wurtzite Al₀.₆₇Sc₀.₃₃N with 2.08% Mg and 2.08% Si on the cation sublattice, cell and ions relaxed to zero stress, one Al₃₀Sc₁₆SiMgN₄₈ SQS cell, single ferroelectric domain by r²SCAN+rVV10 (remark: not checked against measurements) => elastic constant C11 310 GPa, elastic constant C12 149 GPa, elastic constant C13 133 GPa, elastic constant C33 208 GPa, elastic constant C44 101 GPa
Sc- and H-doped o-ZrO₂ (Pca2₁), Sc on 6.25% of cation sites and H on 3.12% of anion sites, unstressed, one Zr₃₀Sc₂O₆₂H₂ special quasi-random structure, single-domain, long axis labelled 1, positive 3 along the polarization relative to the fluorite parent phase by r²SCAN+rVV10 (remark: not checked against measurements) => elastic constant C11 369 GPa, elastic constant C22 377 GPa, elastic constant C33 373 GPa, elastic constant C23 125 GPa, elastic constant C13 109 GPa, elastic constant C12 143 GPa
Ga- and F-doped o-Hf₀.₅Zr₀.₅O₂ (Pca2₁), Ga on 3.12% of cation sites and F on 1.56% of anion sites, unstressed, one Zr₁₆Hf₁₅GaO₆₃F special quasi-random structure, single-domain, long axis labelled 1, positive 3 along the polarization relative to the fluorite parent phase by r²SCAN+rVV10 (remark: not checked against measurements) => elastic constant C11 371 GPa, elastic constant C22 393 GPa, elastic constant C33 390 GPa, elastic constant C23 129 GPa, elastic constant C13 108 GPa, elastic constant C12 140 GPa
wurtzite ZnO with scandium substituted on 12.5% of cation sites and a compensating cation-vacancy concentration of 6.25% of cation sites, cell and ions relaxed to zero stress, one Zn₃₉Sc₆O₄₈ SQS cell, single ferroelectric domain by HSE06 (remark: not checked against measurements) => elastic constant C11 180 GPa, elastic constant C12 104 GPa, elastic constant C13 87 GPa, elastic constant C33 151 GPa, elastic constant C44 40 GPa
Pca2₁ Hf₀.₅Zr₀.₅O₂ with 6.25% Ba on cation sites, compensated by vacancies on 3.12% of O sites, (111)-oriented film, ε = 0% (biaxial), one Hf₁₅Zr₁₅Ba₂O₆₂ special quasirandom structure, monodomain, x1 along the long cell axis, x3 along P referenced to fluorite by r²SCAN (remark: not checked against measurements) => elastic constant C11 330 GPa, elastic constant C22 325 GPa, elastic constant C33 340 GPa, elastic constant C23 106 GPa, elastic constant C13 96 GPa, elastic constant C12 117 GPa
wurtzite Zn0.67Mg0.33O with Be on 4.17% of the cation sites, stress-free, one quasi-random Zn30Mg16Be2O48 cell, single domain by HSE06 (remark: not checked against measurements) => elastic constant C11 213 GPa, elastic constant C12 114 GPa, elastic constant C13 101 GPa, elastic constant C33 202 GPa, elastic constant C44 49 GPa
Y- and H-doped o-HfO₂ (Pca2₁), Y on 6.25% of cation sites and H on 3.12% of anion sites, unstressed, one Hf₃₀Y₂O₆₂H₂ special quasi-random structure, single-domain, long axis labelled 1, positive 3 along the polarization relative to the fluorite parent phase by r²SCAN+rVV10 (remark: not checked against measurements) => elastic constant C11 391 GPa, elastic constant C22 403 GPa, elastic constant C33 394 GPa, elastic constant C23 132 GPa, elastic constant C13 116 GPa, elastic constant C12 153 GPa
Pca2₁ ZrO₂ with 6.25% Na on cation sites, compensated by vacancies on 4.69% of O sites, unstressed, one Zr₃₀Na₂O₆₁ special quasi-random structure, single-domain, long axis labelled 1, positive 3 along the polarization relative to the fluorite parent phase by r²SCAN+rVV10 (remark: not checked against measurements) => elastic constant C11 329 GPa, elastic constant C22 340 GPa, elastic constant C33 351 GPa, elastic constant C23 120 GPa, elastic constant C13 107 GPa, elastic constant C12 132 GPa
wurtzite GaN with 16.7% Be and 16.7% Hf on the cation sublattice, cell and ions relaxed to zero stress, one Ga₃₂Be₈Hf₈N₄₈ SQS cell, single ferroelectric domain by LDA (remark: not checked against measurements) => elastic constant C11 310 GPa, elastic constant C12 140 GPa, elastic constant C13 127 GPa, elastic constant C33 285 GPa, elastic constant C44 86 GPa
polar orthorhombic (Pca21) Hf0.5Zr0.5O2 with Al on 3.12% of the cation sites and H on 1.56% of the anion sites, stress-free, one quasi-random Zr16Hf15AlO63H cell, single domain, axis 1 the long one and 3 along the polarization as counted from fluorite by r²SCAN (remark: not checked against measurements) => elastic constant C11 356 GPa, elastic constant C22 392 GPa, elastic constant C33 384 GPa, elastic constant C23 128 GPa, elastic constant C13 103 GPa, elastic constant C12 136 GPa
Hf₀.₅Zr₀.₅O₂ (Pca2₁) doped with Sn at 6.25% of the cation sublattice, (111)-oriented film, ε = +2% (biaxial), one Hf₁₅Zr₁₅Sn₂O₆₄ special quasirandom structure, monodomain, x1 along the long cell axis, x3 along P referenced to fluorite by LDA (remark: not checked against measurements) => elastic constant C11 304 GPa, elastic constant C22 378 GPa, elastic constant C33 369 GPa, elastic constant C23 115 GPa, elastic constant C13 79 GPa, elastic constant C12 112 GPa
wurtzite ZnS containing 8.33 at.% cadmium relative to total cations, cell and ions relaxed to zero stress, one Zn₄₄Cd₄S₄₈ SQS cell, single ferroelectric domain by r²SCAN+rVV10 (remark: not checked against measurements) => elastic constant C11 124 GPa, elastic constant C12 61 GPa, elastic constant C13 48 GPa, elastic constant C33 148 GPa, elastic constant C44 27 GPa
wurtzite ZnO with 16.7% Na and 16.7% Y on the cation sublattice, cell and ions relaxed to zero stress, one Zn₃₂Na₈Y₈O₄₈ SQS cell, single ferroelectric domain by LDA (remark: not checked against measurements) => elastic constant C11 132 GPa, elastic constant C12 86 GPa, elastic constant C13 74 GPa, elastic constant C33 140 GPa, elastic constant C44 31 GPa
Sc- and H-doped o-ZrO₂ (Pca2₁), Sc on 3.12% of cation sites and H on 1.56% of anion sites, unstressed, one Zr₃₁ScO₆₃H special quasi-random structure, single-domain, long axis labelled 1, positive 3 along the polarization relative to the fluorite parent phase by r²SCAN+rVV10 (remark: not checked against measurements) => elastic constant C11 374 GPa, elastic constant C22 383 GPa, elastic constant C33 374 GPa, elastic constant C23 125 GPa, elastic constant C13 110 GPa, elastic constant C12 145 GPa
N-doped Pca2₁ HfO₂ with N substituting on 3.12% of the anion sublattice and compensating O vacancies on 1.56% of O sites, single-domain (001)-oriented film, -2% biaxial strain, Hf₃₂O₆₁N₂ supercell, axis 1 along the long axis, axis 3 along the polarization referenced to fluorite by LDA (remark: not checked against measurements) => elastic constant C11 484 GPa, elastic constant C22 423 GPa, elastic constant C33 451 GPa, elastic constant C23 165 GPa, elastic constant C13 161 GPa, elastic constant C12 219 GPa
wurtzite Zn₀.₆₇Mg₀.₃₃O with indium substituted on 4.17% of cation sites and a compensating cation-vacancy concentration of 2.08% of cation sites, cell and ions relaxed to zero stress, one Zn₂₉Mg₁₆In₂O₄₈ SQS cell, single ferroelectric domain by LDA (remark: not checked against measurements) => elastic constant C11 201 GPa, elastic constant C12 123 GPa, elastic constant C13 106 GPa, elastic constant C33 167 GPa, elastic constant C44 42 GPa
wurtzite ZnO containing 33.3 at.% cobalt relative to total cations, cell and ions relaxed to zero stress, one Zn₃₂Co₁₆O₄₈ SQS cell, single ferroelectric domain by HSE06 (remark: not checked against measurements; an electronic state is unsure) => elastic constant C11 210 GPa, elastic constant C12 123 GPa, elastic constant C13 107 GPa, elastic constant C33 213 GPa, elastic constant C44 40 GPa
polar orthorhombic (Pca21) ZrO2 with Al on 6.25% of the cation sites and Cl on 3.12% of the anion sites, stress-free, one quasi-random Zr30Al2O62Cl2 cell, single domain, axis 1 the long one and 3 along the polarization as counted from fluorite by LDA (remark: not checked against measurements) => elastic constant C11 338 GPa, elastic constant C22 371 GPa, elastic constant C33 364 GPa, elastic constant C23 125 GPa, elastic constant C13 102 GPa, elastic constant C12 137 GPa